Simulation summary

Within rev-vdW-DF2 on r2SCAN+rVV10 geometries, the reaction Si-O + HF → Si-F + H-O of one molecule with one Si-O bond in La2Si2O7 (amorphous) (at one 1.61 Å bond picked as typical, with the attacked Si bonded to 4 O, and the leaving O to 1 Si and 3 La at angles of 94°, 96° and 145° to the bond) (remark: barely checked against measurements; a learned potential made the glass; other bonds change too; probably about 0.2 eV too low, to judge by coupled cluster on molecules; the search is unsure in glasses with a metal; the attacked bond doesn't fully break) is found to have a transition-state energy (relative to the free gas and the empty glass) of 0.76 eV.